First-principles data

Q: What does r2SCAN+U give for Ag2V2O7 (P-1)?
A: The modulus of rigidity (G) is 24 GPa and the Young's modulus is 63 GPa.

Task: estimate the r2SCAN+rVV10 result for PaN (Fm-3m).
Answer: modulus of rigidity (G) 102 GPa and Young's modulus 268 GPa